DFT results

ZrO2 (P42/nmc), (100) surface, 9.0 Å film
functional: PBE
VBM depth below vacuum: 5.09 eV